Calculations on an intermediate of the gas-phase reaction Al(CH3CH(CH3)O)(CH3)2 + Si(OH)3(Si(OH)3) → Al(Si(OH)3)(CH3)2 + Si(OH)3(OCH(CH3)2) (singlet, whose only reacting bonds are the old Al-O and the new Si-O; second reactant: a molecular model of an oxygen vacancy, which is an Si-Si bond; surface modeled: silica) with ωB97X-D3(BJ) yield a Al-O distance (bond that the reaction breaks) of 1.92 Å, a Al-O Mayer bond order (bond that the reaction breaks) of 0.51, a Si-Si distance (bond that the reaction breaks) of 3.65 Å, a Si-Si Mayer bond order (bond that the reaction breaks) of 0.00, a Al-Si distance (bond that the reaction forms) of 3.35 Å and a Al-Si Mayer bond order (bond that the reaction forms) of 0.02.
With B3LYP-D4/C-PCM, we obtain for the intermediate in the aqueous cleavage of the Al-O bond of AlF2(H2O)-OAl(OH)2(H2O) (a cluster model of Al2O3) by HF with H3O⁺ (3 further explicit waters, etchant at 1 mol/L, its parts already together, a path on which the metal first binds the new group; at this point: with the bond whole and a new group other than water on the metal) a Al-O distance (bond to the leaving group) of 1.786 Å.
Calculations on an intermediate complex in the ligand exchange Hf(CH3O)4 + AlH3 → HfH(CH3O)3 + AlH2(CH3O) in the gas phase (spin multiplicity 1, containing both the breaking and the forming bonds) with ωB97X-D3(BJ) yield a Al-O distance (bond that the reaction forms) of 1.84 Å and a Al-O Mayer bond order (bond that the reaction forms) of 0.62.
Calculations on the second transition state for Al–O bond cleavage in Al(OH)F(H2O)-OAl(OH)2(H2O) (Al2O3 cluster model) by H3PO4 in aqueous solution (3 further explicit waters, etchant at 1 mol/L, a path on which the metal first binds the new group; at this point: Al-O breaks and H transfer) with B3LYP-D4/C-PCM yield a Al-O distance (bond to the leaving group) of 2.562 Å and a magnitude of the imaginary frequency of 102 cm-1.
Calculations on the transition state of the gas-phase ligand exchange Cu(hfac)(vtms) + AlH3 → CuH(vtms) + AlH2(hfac) (singlet path, step 2 of 2; hfac: hexafluoroacetylacetonate, vtms: vinyltrimethylsilane, SiC5H12) with ωB97X-D3(BJ) yield a Al-O distance (bond that the reaction forms) of 1.82 Å and a Al-O Mayer bond order (bond that the reaction forms) of 0.95.
Calculations on the product complex of the gas-phase ligand exchange Ir(hfac)(CO)2 + AlH3 → IrH(CO)2 + AlH2(hfac) (singlet; hfac: hexafluoroacetylacetonate) with ωB97X-D3(BJ) yield a Al-O distance (bond that the reaction forms) of 1.87 Å and a Al-O Mayer bond order (bond that the reaction forms) of 1.32.
Calculations on the reactant complex of the gas-phase ligand exchange Ir(acac)(CO)2 + Al(C2H5)3 → Ir(C2H5)(CO)2 + Al(C2H5)2(acac) (singlet; acac: acetylacetonate) with ωB97X-D3(BJ) yield a Al-O distance (bond that the reaction forms) of 2.02 Å and a Al-O Mayer bond order (bond that the reaction forms) of 0.36.
With ωB97X-D3(BJ), we obtain for the reactant complex of the gas-phase reaction Al(CH3CH(CH3)O)(CH3)2 + cyclo[OSiH2OSiH2OSiH2OSiH2] → Al(OSiH2OSiH2OSiH2OSiH2OCH(CH3)2)(CH3)2 (singlet; second reactant: a molecular model of a siloxane ring of four Si; surface modeled: silica) a Al-O distance (bond that the reaction breaks) of 1.76 Å, a Al-O Mayer bond order (bond that the reaction breaks) of 0.91, a Si-O distance (bond that the reaction breaks) of 1.70 Å, a Si-O Mayer bond order (bond that the reaction breaks) of 0.90, a Al-O distance (bond that the reaction forms) of 1.98 Å and a Al-O Mayer bond order (bond that the reaction forms) of 0.44.
With ωB97X-D3(BJ), we obtain for the reactant complex of the gas-phase ligand exchange Al(CH3CH(CH3)O)(CH3)2 + BH3 → AlH(CH3)2 + BH2OCH(CH3)2 (spin singlet) a Al-O distance (bond that the reaction breaks) of 1.69 Å, a Al-O Mayer bond order (bond that the reaction breaks) of 1.21, a B-H distance (bond that the reaction breaks) of 1.29 Å, a B-H Mayer bond order (bond that the reaction breaks) of 0.53, a Al-H distance (bond that the reaction forms) of 1.73 Å and a Al-H Mayer bond order (bond that the reaction forms) of 0.43.
Calculations on the reactant complex of the gas-phase reaction Al(CH3CH(CH3)O)(CH3)2 + SiH(NH2)3 → AlH(CH3)2 + Si(NH2)3(OCH(CH3)2) (singlet; second reactant: a molecular model of a hydride on nitride; surface modeled: silicon nitride) with ωB97X-D3(BJ) yield a Al-O distance (bond that the reaction breaks) of 1.76 Å, a Al-O Mayer bond order (bond that the reaction breaks) of 0.89, a Si-H distance (bond that the reaction breaks) of 1.48 Å, a Si-H Mayer bond order (bond that the reaction breaks) of 0.97, a Al-H distance (bond that the reaction forms) of 3.27 Å and a Al-H Mayer bond order (bond that the reaction forms) of 0.00.
With B3LYP-D4/C-PCM, we obtain for the first intermediate in the aqueous cleavage of the Al-O bond of Al(OH)2(H2O)-OSi(OH)3 (a cluster model of a silicate of Al) by acetic acid (3 further explicit waters, etchant at 1 mol/L, a path on which the metal first binds the new group; at this point: with the bond whole and a new group other than water on the metal) a Al-O distance (bond to the leaving group) of 1.757 Å.
With ωB97X-D3(BJ), we obtain for the gas-phase reaction Al(CH3CH(CH3)O)(CH3)2 + cyclo[OSiH2OSiH2] → Al(OSiH2OSiH2OCH(CH3)2)(CH3)2 (second reactant: a molecular model of a siloxane ring of two Si; surface modeled: silica) a Al-O distance (reacting bond in the first reactant) of 1.70 Å, a Al-O Mayer bond order (reacting bond in the first reactant) of 1.14, a Hirshfeld charge on the Al in the first reactant of 0.61 e, a Si-O distance (reacting bond in the second reactant) of 1.68 Å, a Si-O Mayer bond order (reacting bond in the second reactant) of 1.06 and a Hirshfeld charge on the Si at the reaction site in the second reactant of 0.5 e.
With ωB97X-D3(BJ), we obtain for the gas-phase reaction Al(CH3CH(CH3)O)(CH3)2 + cyclo[CH2SiH2CH2SiH2] → Al(CH2SiH2CH2SiH2OCH(CH3)2)(CH3)2 (second reactant: a molecular model of a carbosilane ring of two Si; surface modeled: a low-k organosilicate) a Al-O distance (reacting bond in the first reactant) of 1.70 Å, a Al-O Mayer bond order (reacting bond in the first reactant) of 1.14, a Hirshfeld charge on the Al in the first reactant of 0.61 e, a Si-C distance (reacting bond in the second reactant) of 1.89 Å, a Si-C Mayer bond order (reacting bond in the second reactant) of 1.03 and a Hirshfeld charge on the Si at the reaction site in the second reactant of 0.34 e.
With ωB97X-D3(BJ), we obtain for the Hf(CH3O)4 + AlH3 → HfH(CH3O)3 + AlH2(CH3O) ligand-exchange transition state in the gas phase (step 2 of 2 on the singlet surface) a Al-O distance (bond that the reaction forms) of 1.71 Å and a Al-O Mayer bond order (bond that the reaction forms) of 1.08.
Calculations on the transition state of the gas-phase reaction Al(CH3CH(CH3)O)(CH3)2 + SiH(OSiH3)3 → Al(Si(OSiH3)3)(CH3)2 + CH3CH(CH3)OH (singlet path, step 1 of 2; second reactant: a molecular model of a hydride; surface modeled: silica) with ωB97X-D3(BJ) (remark: another of the model's groups binds in the highest saddle, which may lie too low) yield a Al-O distance (bond that the reaction breaks) of 1.87 Å, a Al-O Mayer bond order (bond that the reaction breaks) of 0.67, a H-Si distance (bond that the reaction breaks) of 1.88 Å, a H-Si Mayer bond order (bond that the reaction breaks) of 0.53, a Al-Si distance (bond that the reaction forms) of 3.10 Å and a Al-Si Mayer bond order (bond that the reaction forms) of 0.00.
Calculations on gaseous AlOI (name: iodooxoaluminium) with ωB97X-D3(BJ) yield a Al-O distance of 1.592 Å, a Al-I distance of 2.399 Å and a I-Al-O angle of 180 degrees.